Simulation summary

At the HSE06 level, O-site P (P_O) (6-fold site) in Ba2O6RuSr (space group I4/m) (sublattice concentration 1/24) (remark: not the ground state) shows a density of states within about 0.4 eV of the Fermi level of 0.024 states/eV per atom, a spin polarisation near the Fermi level of 76.91 %, a net spin moment of the cell of 7 μB and a largest spin moment on one atom of 1.690 μB.
According to r2SCAN+D3(BJ), Sn-site Bi (Bi_Sn) (site 1 of 2) in S4SnZr (space group P1) (sublattice concentration 1/4) has a lattice constant a of 3.678 Å, a lattice constant b of 6.474 Å, a lattice constant c of 12.42 Å, a mean distance from the doped site to its 6 nearest neighbours of 2.686 Å and a change in volume per atom of 1.361 %.
At the HSE06 level, Sn substituting for Sb (5-fold site) in Sr2Rh4BiSb3 (space group C222) (1 in 9) shows a substitution energy of 0.33 eV.
At the HSE12s level, the (100) Au2CsK2 surface (space group Cmc2_1) (7.7 Å thick film) shows a density of states within about 0.2 eV of the Fermi level of 0.539 states/eV per atom.